Relaxed structures from a DFT study of the reaction Si-O + HBr → Si-Br + H-O of one molecule with one Si-O bond in organosilicate glass (SiCOH) with one methyl group to three Si (modelled as Si30C10O55H30)

They can include metastable forms, forms that only their symmetry keeps from distorting, and reference structures, such as a clean host or a free molecule. Many lattices were held, and may come from another functional. Learned potentials proposed many of the starting structures, and made any amorphous part.

A cell of the film with the gas or its products, at a minimum along the reaction's path (1 Br, 10 C, 31 H, 55 O and 30 Si atoms), relaxed in r2SCAN+rVV10:
127
Lattice="11.9381 -0.1924 -0.2767 -0.1928 12.2302 -0.2485 -0.2786 -0.251 11.684" pbc="T T T"
Si 3.504 7.692 -0.195
C 9.095 9.727 -0.212
O 2.946 9.211 -0.117
O 5.777 3.103 -0.029
O 1.235 11.168 -0.028
O 3.345 4.187 0.077
O 0.75 4.569 0.083
O 2.347 6.637 0.184
Si 4.216 2.839 0.317
Si 7.406 10.254 0.264
H -0.024 1.591 0.354
Si 2.157 5.101 0.703
O 10.297 5.073 0.669
H 9.729 9.711 0.677
O 7.708 4.664 0.836
O 4.744 7.461 0.795
O 7.429 11.664 1.095
H 1.452 2.073 1.193
O 6.755 9.135 1.248
C 0.557 1.451 1.269
Si 0.826 11.935 1.335
H 11.651 7.72 1.645
Si 9.097 4.647 1.68
O 11.532 10.901 1.716
H 9.446 2.203 1.762
O 4.135 2.508 1.925
Si 5.736 8.071 1.892
H -0.029 1.828 2.112
H 1.362 8.473 2.255
C 9.443 3.031 2.48
C 2.134 5.029 2.542
O 6.565 6.855 2.527
O 2.037 11.901 2.451
O 6.477 1.482 2.55
O 5.273 11.328 2.64
Si 6.854 -0.077 2.67
C 0.354 8.382 2.677
O 8.947 5.79 2.839
H 2.022 3.998 2.893
H 1.302 5.619 2.941
Si 11.632 9.821 2.933
H 10.419 3.053 2.978
H 3.064 5.429 2.961
Si 5.235 2.365 3.09
O 4.845 8.761 3.058
H 8.69 2.802 3.24
O 5.843 3.803 3.529
H 0.42 7.715 3.544
O 10.119 9.682 3.479
Si 7.739 6.565 3.586
Si 4.829 10.216 3.742
O 7.585 11.924 3.737
Si 2.065 11.47 4.021
O 8.285 7.938 4.211
O 3.351 10.523 4.286
O 0.691 10.675 4.343
O 4.584 1.705 4.417
Si 9.35 9.03 4.728
O 7.11 5.697 4.802
O 5.921 10.269 4.949
Si 6.229 4.366 4.995
H 10.239 5.249 5.108
Si 7.287 11.145 5.125
O 2.395 0.534 5.249
O 8.531 10.197 5.489
Si 3.704 1.355 5.729
O 10.431 8.364 5.705
O 7.148 3.243 5.774
O 4.854 4.681 5.806
Br 11.244 1.184 6.071
C 10.166 5.529 6.164
H 9.107 5.598 6.431
O 3.278 2.7 6.523
Si 11.026 7.109 6.527
O 0.695 7.165 6.451
O 7.243 -0.038 6.579
O 4.598 0.423 6.708
H 10.133 1.847 6.695
H 10.609 4.719 6.756
O 2.382 5.143 6.842
Si 3.71 4.219 6.873
H 7.355 9.094 7.303
Si 7.342 3.11 7.384
Si 1.855 6.571 7.415
Si 6 0.437 7.514
O 3.15 7.553 7.479
O 6.321 1.971 7.94
O 8.834 2.758 7.935
O 6.976 4.575 7.952
O 10.887 7.494 8.109
O 5.584 6.737 8.3
C 7.574 9.441 8.316
H 2.145 9.723 8.312
H 8.441 10.103 8.264
O 4.377 4.367 8.355
O 5.722 11.698 8.547
Si 4.32 7.72 8.59
O 4.792 9.249 8.629
Si 5.728 5.193 8.767
H 1.111 11.076 8.767
O 1.181 6.465 8.904
H 7.858 8.555 8.893
Si 6.062 10.18 9.053
C 1.957 10.459 9.097
H 2.834 11.106 9.163
H 8.709 0.176 9.434
H 10.452 0.49 9.414
Si 9.124 2.56 9.564
Si -0.079 7.251 9.609
C 9.504 0.791 9.871
H 3.599 1.428 9.91
O 10.323 3.547 10.021
O 3.735 7.188 9.988
O 7.766 2.985 10.345
O 6.065 5.04 10.337
O 11.057 6.067 10.312
O 0.351 8.566 10.439
Si 1.487 9.715 10.712
H 9.289 10.147 10.748
O 6.141 10.222 10.672
H 9.541 0.573 10.943
H 2.305 0.984 11.029
C 3.374 1.193 10.957
Si 10.949 4.636 11.047
H 8.805 8.468 11.044
H 3.925 0.282 11.219
Si 6.693 3.825 11.222

A cell of the film after the reaction (1 Br, 10 C, 31 H, 55 O and 30 Si atoms), relaxed in r2SCAN+rVV10:
127
Lattice="11.9381 -0.1924 -0.2767 -0.1928 12.2302 -0.2485 -0.2786 -0.251 11.684" pbc="T T T"
Si 11.211 5.042 -0.346
O 3.193 9.133 -0.198
C 9.074 9.901 -0.19
O 3.138 4.047 -0.03
O 5.684 3.314 0.053
O 2.528 6.601 0.083
O 1.535 11.137 0.12
Si 4.153 2.809 0.212
Si 7.325 10.304 0.174
H 0.013 1.416 0.369
O 0.694 4.791 0.518
O 4.975 7.321 0.653
H 9.695 10.086 0.689
O 7.632 4.941 0.758
Si 2.256 5.151 0.771
O 10.213 5.439 0.859
O 7.149 11.771 0.888
H 9.563 2.396 1.149
H 1.441 1.985 1.241
O 6.746 9.213 1.236
C 0.568 1.33 1.305
Si 0.919 11.852 1.435
Si 8.975 4.746 1.662
O 11.646 10.711 1.72
O 3.984 2.347 1.777
Si 5.763 8.081 1.824
H 0.092 7.774 1.855
C 9.345 2.988 2.042
H -0.064 1.71 2.114
H 1.669 8.416 2.366
Si 6.686 -0.066 2.555
O 6.335 1.505 2.596
H 8.504 2.521 2.561
C 2.609 5.181 2.57
O 6.619 7.016 2.647
O 5.115 11.343 2.587
O 2.031 11.906 2.638
H 10.219 2.938 2.7
C 0.632 8.249 2.68
H 3.659 5.423 2.757
O 4.657 8.751 2.809
Si 5.006 2.327 3.024
H 2.403 4.209 3.031
O 8.765 5.564 3.046
H 1.997 5.933 3.073
Si -0.191 9.803 3.202
O 5.481 3.834 3.41
O 10.225 9.296 3.389
H 0.648 7.558 3.531
O 7.528 11.816 3.508
Si 4.75 10.14 3.622
Si 7.645 6.482 3.756
Si 2.045 11.367 4.171
O 4.294 1.66 4.31
O 3.352 10.42 4.358
O 0.681 10.521 4.407
O 8.388 7.696 4.498
Si 9.431 8.9 4.734
O 5.974 10.044 4.694
O 6.801 5.628 4.843
Si 5.747 4.409 4.904
Si 7.278 11.005 4.887
O 8.594 10.172 5.249
H 10.116 5.393 5.413
O 2.368 0.363 5.477
Br 9.064 2.502 5.539
O 4.34 4.886 5.572
Si 3.639 1.335 5.751
O 6.286 3.186 5.816
O 10.501 8.504 5.864
O 7.192 -0.236 6.361
O 3.135 2.684 6.485
C 10.058 5.731 6.452
O 0.666 7.166 6.596
O 4.689 0.564 6.71
H 9.005 5.861 6.718
Si 11.033 7.251 6.727
Si 3.55 4.207 6.829
Si 7.412 3.019 7.033
H 10.459 4.928 7.081
O 2.188 5.027 7.129
H 7.545 9.043 7.211
Si 6.13 0.369 7.409
O 3.191 7.425 7.412
Si 1.827 6.554 7.542
H 9.83 2.651 7.755
O 7.186 4.455 7.787
O 6.772 1.779 7.883
O 5.694 6.623 8.039
O 4.532 4.252 8.132
C 7.714 9.411 8.227
H 8.539 10.127 8.189
O 9.072 2.886 8.316
O 10.981 7.696 8.3
Si 4.451 7.604 8.419
O 4.914 9.137 8.388
H 2.122 9.575 8.383
O 5.806 11.607 8.425
Si 5.884 5.083 8.522
H 8.039 8.552 8.825
H 1.131 10.965 8.825
Si 6.139 10.081 8.902
O 1.246 6.602 9.065
C 1.985 10.353 9.141
H 2.877 10.984 9.122
H 8.675 0.231 9.668
H 10.434 0.451 9.748
H 3.65 1.532 9.701
Si -0.025 7.338 9.786
O 3.954 7.106 9.865
Si 9.157 2.562 9.955
O 6.126 5.015 10.116
C 9.48 0.771 10.18
O 11.077 6.071 10.368
O 7.712 2.945 10.529
O 10.326 3.519 10.529
O 6.118 10.063 10.525
C 3.536 1.185 10.735
O 0.423 8.577 10.718
H 9.21 10.231 10.666
Si 1.645 9.67 10.815
H 4.242 0.363 10.896
H 2.522 0.792 10.853
H 9.458 0.474 11.232
Si 6.632 3.94 11.214
H 8.889 8.588 11.236
Si 3.442 7.355 11.365

A cell of the film with the gas or its products, at a minimum along the reaction's path (1 Br, 10 C, 31 H, 55 O and 30 Si atoms), relaxed in r2SCAN+rVV10:
127
Lattice="11.9381 -0.1924 -0.2767 -0.1928 12.2302 -0.2485 -0.2786 -0.251 11.684" pbc="T T T"
Si 3.546 7.672 -0.165
C 9.135 9.716 -0.186
O 2.986 9.191 -0.085
O 5.803 3.052 -0.043
O 1.278 11.152 -0.005
O 3.376 4.155 0.088
O 0.778 4.556 0.125
O 2.392 6.611 0.213
Si 4.244 2.804 0.327
Si 7.443 10.24 0.282
H 0.017 1.585 0.397
O 10.305 5.042 0.681
Si 2.198 5.076 0.729
H 9.771 9.718 0.702
O 4.789 7.444 0.821
O 7.718 4.612 0.872
O 7.458 11.654 1.109
C 0.594 1.43 1.312
H 1.487 2.056 1.255
O 6.795 9.124 1.271
Si 0.867 11.913 1.362
H 9.514 2.166 1.747
Si 9.118 4.603 1.701
H 11.683 7.687 1.674
O 11.575 10.87 1.738
O 4.175 2.487 1.938
Si 5.782 8.056 1.916
H 0.002 1.793 2.158
H 1.397 8.434 2.282
C 9.477 2.979 2.481
O 6.618 6.845 2.549
O 2.078 11.876 2.478
O 6.514 1.465 2.579
C 2.197 4.995 2.567
Si 6.89 -0.094 2.69
C 0.388 8.349 2.704
O 5.31 11.31 2.664
H 2.036 3.969 2.914
O 8.975 5.736 2.869
H 10.438 3.012 3.006
H 3.155 5.339 2.973
H 1.406 5.626 2.984
Si 11.673 9.792 2.955
Si 5.267 2.347 3.111
O 4.892 8.741 3.084
H 8.707 2.722 3.215
O 10.159 9.658 3.501
O 5.869 3.786 3.551
Si 7.781 6.534 3.613
H 0.451 7.686 3.575
Si 4.87 10.197 3.767
O 7.629 11.899 3.751
Si 2.105 11.442 4.047
O 8.346 7.897 4.243
O 3.391 10.496 4.312
O 4.609 1.686 4.433
O 0.731 10.645 4.366
O 7.134 5.678 4.829
Si 9.396 9.005 4.754
Si 6.256 4.346 5.019
O 5.962 10.254 4.973
Si 7.332 11.126 5.143
H 10.255 5.237 5.155
O 2.433 0.503 5.279
O 8.569 10.169 5.508
O 10.482 8.355 5.738
Si 3.74 1.33 5.75
O 7.176 3.222 5.795
O 4.882 4.66 5.832
Br 11.213 1.095 6.072
C 10.186 5.523 6.209
O 3.314 2.673 6.547
H 9.128 5.603 6.477
O 0.728 7.133 6.485
O 7.293 -0.053 6.595
Si 11.062 7.096 6.563
O 4.646 0.4 6.721
H 10.134 1.79 6.714
H 10.622 4.712 6.806
Si 3.743 4.191 6.902
O 2.411 5.111 6.879
H 7.397 9.056 7.325
Si 7.378 3.089 7.405
Si 1.888 6.542 7.45
Si 6.047 0.413 7.529
O 3.185 7.522 7.506
O 6.363 1.946 7.964
O 8.872 2.741 7.953
O 7.011 4.552 7.976
O 10.929 7.487 8.144
O 5.62 6.71 8.328
C 7.617 9.415 8.334
H 2.171 9.68 8.34
H 8.479 10.084 8.271
O 4.413 4.338 8.383
Si 4.357 7.696 8.614
O 4.831 9.224 8.644
O 5.769 11.67 8.559
Si 5.762 5.166 8.794
H 1.138 11.036 8.791
O 1.216 6.442 8.94
H 7.912 8.537 8.918
Si 6.103 10.152 9.068
C 1.987 10.423 9.12
H 2.864 11.072 9.176
H 10.488 0.468 9.395
H 8.747 0.151 9.466
Si 9.167 2.538 9.581
Si -0.043 7.231 9.645
C 9.553 0.769 9.878
H 3.6 1.374 9.937
O 10.37 3.521 10.038
O 3.773 7.171 10.016
O 11.087 6.046 10.342
O 7.812 2.963 10.369
O 6.101 5.009 10.364
O 0.388 8.542 10.483
Si 1.525 9.692 10.743
O 6.181 10.197 10.687
H 9.325 10.126 10.762
H 9.622 0.552 10.949
C 3.381 1.152 10.989
H 2.311 0.955 11.072
Si 10.979 4.613 11.073
H 8.851 8.45 11.086
Si 6.722 3.785 11.241
H 3.923 0.238 11.257

A cell of the film with the gas or its products, at a minimum along the reaction's path (1 Br, 10 C, 31 H, 55 O and 30 Si atoms), relaxed in r2SCAN+rVV10:
127
Lattice="11.9381 -0.1924 -0.2767 -0.1928 12.2302 -0.2485 -0.2786 -0.251 11.684" pbc="T T T"
Si 3.643 7.533 -0.241
H 8.756 8.731 -0.227
O 3.069 9.042 -0.197
C 9.473 1.072 -0.059
O 3.537 4.139 -0.068
Si 4.367 2.747 -0.021
O 2.438 6.498 0.02
C 8.785 9.772 0.119
Si 7.088 10.475 0.118
O 1.426 11.029 0.091
O 0.926 4.41 0.226
H 10.402 0.64 0.31
H 0.521 1.549 0.38
O 8.037 4.411 0.565
Si 2.373 5.002 0.662
H 8.874 1.429 0.778
O 6.066 9.424 0.802
O 4.705 7.227 0.943
O 10.552 5.059 0.961
O 6.944 11.865 0.961
H 9.189 9.77 1.137
C 0.898 1.334 1.382
H 1.859 1.846 1.491
O 4.203 2.172 1.503
Si 0.999 11.782 1.457
Si 9.189 4.568 1.716
H 0.196 7.826 1.808
Si 5.635 8.233 1.779
O 11.647 10.78 1.788
H 0.214 1.772 2.116
H 10.073 2.293 2.239
O 6.953 7.494 2.31
H 1.753 8.532 2.285
C 2.44 5.036 2.499
C 0.735 8.312 2.628
O 2.156 11.657 2.619
Si 6.666 -0.029 2.7
C 9.499 3.073 2.739
O 6.387 1.551 2.842
O 8.765 5.726 2.768
Si 5 2.39 2.881
H 2.495 4.029 2.925
H 1.515 5.495 2.863
H 3.282 5.619 2.878
O 5.111 11.413 2.861
O 4.774 8.787 3.034
H 8.565 2.634 3.107
O 5.375 3.955 3.126
Si -0.136 9.819 3.216
O 10.304 9.248 3.418
Si 7.699 6.687 3.483
H 0.818 7.605 3.462
O 7.633 11.72 3.479
H 10.067 3.388 3.622
Si 4.817 10.167 3.866
O 4.051 1.93 4.096
Si 2.099 11.302 4.21
O 6.62 5.89 4.387
O 8.459 7.697 4.475
O 0.714 10.5 4.46
Si 5.752 4.555 4.588
O 3.389 10.38 4.575
Si 9.521 8.87 4.771
O 6.071 10.113 4.911
Si 7.429 11.029 4.932
H 10.388 5.441 5.038
O 6.581 3.386 5.343
O 8.725 10.169 5.292
O 2.374 0.414 5.377
O 4.428 4.867 5.478
Si 3.64 1.41 5.564
O 10.558 8.43 5.912
C 10.287 5.59 6.118
O 4.857 0.568 6.212
O 7.441 -0.06 6.294
O 8.877 2.808 6.362
H 9.222 5.624 6.361
O 3.28 2.679 6.502
H 10.706 4.709 6.614
O 0.806 7.208 6.629
Si 7.36 3.154 6.749
Si 11.129 7.118 6.665
Si 3.665 4.231 6.774
H 9.391 2.208 6.924
Si 6.175 0.484 7.142
O 2.299 5.043 7.06
H 7.549 9.01 7.191
O 6.591 1.983 7.59
O 7.235 4.542 7.585
Si 1.938 6.54 7.574
O 3.309 7.404 7.558
H 8.524 10.241 8.018
O 4.642 4.343 8.074
C 7.708 9.525 8.141
O 5.701 11.691 8.1
O 5.829 6.698 8.175
O 10.941 7.363 8.271
H 2.035 9.488 8.353
Si 6.022 5.118 8.49
O 4.944 9.183 8.545
Br 10.131 0.873 8.575
Si 4.553 7.629 8.576
Si 6.146 10.266 8.761
H 1.011 10.853 8.805
H 8.033 8.762 8.859
O 1.316 6.505 9.078
C 1.874 10.254 9.118
H 2.752 10.904 9.116
H 3.594 1.688 9.419
Si -0.024 7.138 9.779
O 7.898 2.719 10.034
O 6.389 4.876 10.047
O 4.109 7.086 10.03
Si 9.362 2.077 10.309
O 6.257 10.594 10.337
C 3.498 1.279 10.432
O 11.163 5.842 10.404
H 4.109 0.372 10.489
O 10.397 3.295 10.482
H 2.45 1.006 10.59
O 0.32 8.45 10.664
Si 1.527 9.559 10.785
Si 6.926 3.648 10.962
H 8.615 0.024 11.151
H 9.212 10.066 11.171
Si 11.11 4.499 11.294
O 5.671 2.782 11.456

A cell of the film after the reaction (1 Br, 10 C, 31 H, 55 O and 30 Si atoms), relaxed in r2SCAN+rVV10:
127
Lattice="11.9381 -0.1924 -0.2767 -0.1928 12.2302 -0.2485 -0.2786 -0.251 11.684" pbc="T T T"
H 8.888 8.852 -0.282
O 3.062 9.054 -0.212
H 10.483 0.392 -0.107
O 3.516 4.137 -0.099
Si 4.331 2.737 -0.034
O 2.431 6.506 0.029
C 8.86 9.914 -0.01
C 9.843 1.252 0.096
Si 7.123 10.5 0.082
O 1.413 11.041 0.078
O 0.911 4.401 0.176
H 8.853 0.882 0.374
H 0.591 1.621 0.488
O 7.888 4.483 0.638
Si 2.351 4.995 0.636
O 6.198 9.417 0.849
H 10.265 1.78 0.949
O 10.473 4.822 0.869
O 4.725 7.259 0.897
O 6.961 11.9 0.914
H 9.36 10.024 0.957
C 0.979 1.343 1.468
O 4.185 2.193 1.503
Si 1.024 11.772 1.469
H 1.961 1.809 1.588
Si 9.109 4.554 1.723
H 0.184 7.834 1.769
Si 5.664 8.223 1.769
O 11.667 10.778 1.803
H 0.324 1.762 2.238
O 6.919 7.408 2.328
H 1.752 8.504 2.262
H 8.872 2.158 2.413
C 2.413 5.002 2.473
C 0.73 8.293 2.6
O 2.19 11.598 2.615
Si 6.673 -0.022 2.664
O 8.883 5.818 2.724
O 6.378 1.551 2.817
C 9.243 3.089 2.834
H 1.494 5.464 2.847
O 5.128 11.404 2.822
Si 4.995 2.39 2.875
H 2.462 3.989 2.885
H 3.262 5.573 2.857
O 4.781 8.786 3.004
H 10.287 2.941 3.138
O 5.375 3.949 3.144
Si -0.119 9.801 3.216
H 0.801 7.567 3.419
O 10.322 9.239 3.421
O 7.646 11.73 3.44
Si 7.748 6.671 3.484
H 8.675 3.271 3.752
Si 4.839 10.164 3.838
O 4.047 1.905 4.08
Si 2.123 11.27 4.211
O 6.743 5.794 4.405
O 8.442 7.73 4.472
O 0.744 10.459 4.464
Si 5.782 4.524 4.607
O 3.429 10.374 4.58
Si 9.523 8.886 4.771
O 6.099 10.111 4.872
Si 7.442 11.046 4.898
H 10.345 5.423 5.048
O 8.746 10.204 5.276
O 2.377 0.394 5.365
O 6.556 3.321 5.371
O 4.463 4.882 5.493
Si 3.635 1.402 5.551
O 10.538 8.434 5.927
C 10.221 5.594 6.122
O 4.849 0.578 6.222
O 7.428 -0.042 6.255
H 9.15 5.655 6.341
O 8.876 2.803 6.403
O 3.264 2.684 6.464
H 10.606 4.711 6.641
O 0.76 7.174 6.628
Si 11.087 7.107 6.672
Si 7.35 3.124 6.777
Si 3.661 4.227 6.761
H 9.358 2.138 6.919
O 2.288 5.032 7.042
Si 6.173 0.471 7.14
H 7.5 8.981 7.16
O 3.263 7.394 7.542
O 6.6 1.954 7.635
O 7.212 4.524 7.59
Si 1.9 6.517 7.568
H 8.507 10.171 8.01
O 4.617 4.312 8.078
C 7.677 9.471 8.122
O 5.704 11.656 8.075
O 5.789 6.671 8.159
O 10.909 7.351 8.28
H 2.022 9.491 8.343
Si 5.993 5.095 8.49
Si 4.515 7.61 8.549
O 4.912 9.162 8.504
Br 9.884 0.715 8.596
Si 6.123 10.229 8.744
H 7.989 8.684 8.819
H 1.003 10.862 8.787
O 1.278 6.474 9.075
C 1.865 10.262 9.103
H 2.745 10.91 9.095
H 3.504 1.638 9.433
Si -0.047 7.137 9.784
O 6.369 4.856 10.043
O 4.068 7.077 10.003
O 7.93 2.715 10.168
O 10.466 3.315 10.229
Si 9.415 2.085 10.308
O 6.196 10.544 10.325
H 4.075 0.35 10.508
C 3.444 1.244 10.454
O 11.136 5.876 10.454
H 2.408 0.952 10.648
O 0.318 8.458 10.647
Si 1.52 9.571 10.771
H 9.169 10.21 10.931
Si 6.887 3.651 11
Si 11.09 4.451 11.21
O 5.633 2.749 11.418
Si 3.352 7.291 11.427

A cell of the film with the gas or its products, at a minimum along the reaction's path (1 Br, 10 C, 31 H, 55 O and 30 Si atoms), relaxed in r2SCAN+rVV10:
127
Lattice="11.9512 -0.0943 0.067 -0.0942 12.1278 0.0674 0.0664 0.0679 11.9111" pbc="T T T"
Si 2.772 2.252 0.22
O 2.565 5.703 0.218
Si 9.531 11.688 0.23
O 2.96 10.517 0.413
C 7.831 11.068 0.526
O 8.958 3.485 0.643
O 3.499 0.928 0.806
Si 8.486 5.037 0.818
H 7.847 10.025 0.857
O 9.805 5.992 0.953
O 0.38 6.905 1.207
H 7.318 11.665 1.286
O 1.897 2.875 1.413
O 11.715 4.303 1.509
Si 2.692 11.707 1.477
O 1.091 12.002 1.523
O 10.44 11.554 1.586
Si 11.171 5.795 1.779
O 11.523 1.797 2.126
H 6.453 4.689 2.122
Si 11.754 0.202 2.231
Si 0.521 3.188 2.168
C 7.402 5.21 2.288
H 7.178 6.265 2.474
H 4.343 2.322 2.99
H 9.659 8.536 3.101
H 4.341 10.902 3.125
C 3.28 11.167 3.129
H 7.868 4.797 3.189
H 5.286 0.853 3.28
O 10.86 6.006 3.343
H 6.068 2.434 3.359
H 11.405 8.565 3.374
H 2.714 10.268 3.399
H 10.472 10.042 3.548
H 8.464 10.84 3.455
C 5.147 1.887 3.594
H 5.166 6.159 3.649
O 0.872 3.563 3.693
C 10.45 8.97 3.722
H 3.102 11.913 3.909
O 11.738 11.966 3.87
H 8.057 0.31 3.962
H 6.932 11.031 4.32
C 7.974 11.37 4.273
C 5.031 6.465 4.69
H 4.365 7.337 4.683
O 2.743 4.974 4.845
Si 10.692 5.661 4.91
O 10.868 1.945 5.117
Si 1.304 4.298 5.064
O 9.802 4.315 5.089
H 5.996 6.756 5.103
Si 11.487 0.456 5.257
Si 4.83 2.098 5.39
O 0.21 5.43 5.452
Si 10.203 8.571 5.498
Si 4.17 5.138 5.617
O 10.002 6.939 5.632
O 4.906 3.692 5.698
O 3.386 1.505 5.886
O 8.386 2.184 5.867
Si 9.83 2.91 5.901
Si 8.776 11.067 5.912
O 10.299 11.642 6.024
O 0.904 0.619 6.051
O 8.947 9.441 6.139
O 5.945 1.301 6.263
O 1.401 3.214 6.26
O 11.549 8.948 6.332
H 4.58 9.153 6.353
Si 1.953 1.728 6.597
Si 7.44 1.32 6.871
Br 7.654 5.387 6.88
H 4.345 10.779 7.017
O 7.896 11.904 7.025
O 3.9 5.545 7.163
C 4.535 9.733 7.281
O 10.321 3.072 7.43
O 1.753 9.284 7.71
H 6.747 4.788 7.82
Si 0.145 9.14 7.772
H 5.517 9.677 7.761
O 1.451 5.9 8.118
O 2.071 1.585 8.207
O 7.441 2.061 8.302
Si 3.035 6.002 8.426
Si 3.221 9.102 8.392
H 5.921 7.138 8.568
O 11.432 10.302 8.609
O 11.662 7.729 8.673
O 10.893 5.237 8.819
O 3.414 7.53 8.783
H 5.057 0.774 8.855
Si 10.736 3.63 8.883
Si 0.167 6.339 9.012
H 7.595 7.337 9.104
H 4.143 2.217 9.277
O 0.219 3.127 9.264
C 6.575 7.133 9.44
Si 1.094 1.795 9.489
O 0.097 0.545 9.629
C 4.99 1.599 9.572
Si 6.561 2.542 9.595
O 6.373 4.188 9.561
O 3.368 5.044 9.685
O 3.256 9.903 9.812
O 9.639 3.242 9.986
Si 11.622 11.026 10.037
H 6.257 7.945 10.105
Si 6.506 5.592 10.435
H 4.787 1.164 10.554
O 0.58 6.325 10.578
O 1.955 1.938 10.837
O 0.869 10.426 10.794
O 7.433 2.21 10.929
O 10.281 10.918 10.924
Si 2.314 9.8 11.121
Si 8.979 2.55 11.288
Si 3.764 5.006 11.258
O 7.826 5.546 11.356
O 5.216 5.677 11.446
H 7.31 11.189 11.515
O 2.123 8.263 11.557
O 9.743 1.196 11.663
O 3.905 3.462 11.729
Si 1.442 6.842 11.842

A cell of the film with the gas or its products, at a minimum along the reaction's path (1 Br, 10 C, 31 H, 55 O and 30 Si atoms), relaxed in r2SCAN+rVV10:
127
Lattice="11.9512 -0.0943 0.067 -0.0942 12.1278 0.0674 0.0664 0.0679 11.9111" pbc="T T T"
Si 2.89 2.346 0.103
O 2.627 5.765 0.209
Si 9.469 11.794 0.17
O 2.964 10.647 0.274
O 8.734 3.758 0.365
C 7.865 10.969 0.494
Si 8.44 5.321 0.676
O 3.558 1.031 0.778
O 9.846 6.132 0.85
H 8.01 9.94 0.839
O 1.863 2.948 1.178
H 7.289 11.512 1.249
O 11.648 4.312 1.341
O 0.436 6.887 1.288
O 10.476 11.61 1.447
Si 2.729 11.796 1.389
O 1.13 12.083 1.45
Si 11.154 5.798 1.719
O 11.52 1.84 2.007
Si 0.517 3.231 1.988
H 6.418 5.002 2.008
Si 11.771 0.254 2.123
C 7.401 5.453 2.186
H 7.252 6.499 2.472
H 4.485 2.37 2.869
H 9.975 8.526 2.917
H 7.861 4.936 3.035
H 4.401 10.937 2.984
C 3.338 11.194 3.011
H 8.809 10.905 3.148
H 5.397 0.883 3.154
H 6.188 2.453 3.329
O 10.741 5.857 3.272
H 2.782 10.28 3.254
H 11.675 8.365 3.381
C 5.251 1.907 3.499
O 0.905 3.609 3.503
H 10.883 9.929 3.504
C 10.732 8.858 3.635
H 8.279 0.323 3.671
H 5.322 6.25 3.813
H 7.175 10.999 3.822
H 3.168 11.909 3.821
O 11.727 12.012 3.761
C 8.201 11.37 3.925
O 2.759 5.018 4.699
Si 1.324 4.305 4.898
Si 10.62 5.576 4.855
C 5.22 6.381 4.893
O 10.83 1.942 5.064
O 9.668 4.292 5.147
H 4.783 7.37 5.069
Si 11.476 0.456 5.166
Si 4.843 2.053 5.285
O 0.17 5.36 5.332
H 6.219 6.367 5.338
Si 10.25 8.486 5.37
O 4.868 3.637 5.641
Si 4.133 5.083 5.59
O 9.972 6.882 5.552
Si 8.816 10.985 5.618
O 3.382 1.426 5.681
O 8.937 9.365 5.82
Si 9.811 2.871 5.917
O 10.307 11.597 5.906
O 0.89 0.616 5.962
O 8.381 2.123 5.966
O 1.455 3.198 6.065
O 5.926 1.239 6.173
H 4.301 9.429 6.184
Si 1.986 1.716 6.439
O 11.475 8.888 6.351
O 7.808 11.684 6.688
Si 7.411 1.1 6.78
O 3.7 5.393 7.112
H 4.218 10.931 7.11
C 4.385 9.851 7.19
O 10.403 3.095 7.395
H 5.412 9.693 7.537
O 1.664 9.18 7.685
Si 0.055 9.117 7.786
O 2.155 1.625 8.042
O 1.377 6.012 8.153
O 7.435 1.478 8.336
Si 3.154 9.091 8.315
Si 2.976 6.011 8.384
Br 6.755 5.903 8.454
O 3.493 7.526 8.643
O 11.423 10.349 8.572
H 5.501 3.756 8.689
O 11.524 7.759 8.748
Si 10.789 3.602 8.876
O 10.883 5.217 8.925
O 5.236 2.875 8.989
Si 0.106 6.388 9.088
O 0.298 3.128 9.22
H 4.487 0.229 9.396
Si 1.254 1.837 9.372
Si 6.34 1.805 9.512
O 0.307 0.557 9.585
O 3.313 5.095 9.668
O 3.146 9.863 9.748
H 5.912 11.511 9.768
O 9.653 3.11 9.886
C 5.425 0.275 9.959
H 5.472 8.767 10.005
Si 11.636 11.098 9.986
H 7.242 8.886 10.161
O 2.223 2.005 10.641
O 0.578 6.408 10.637
Si 6.488 6.604 10.565
C 6.338 8.429 10.576
O 7.243 2.4 10.736
O 0.765 10.376 10.807
O 10.237 11.179 10.781
H 5.175 0.221 11.021
Si 2.256 9.829 11.094
Si 8.779 2.66 11.16
Si 3.817 5.099 11.2
O 5.218 5.893 11.279
O 7.818 6.114 11.314
H 7.338 11.006 11.489
O 2.136 8.323 11.649
H 6.213 8.78 11.606
O 4.038 3.586 11.736
O 9.43 1.323 11.778
Si 1.475 6.882 11.895
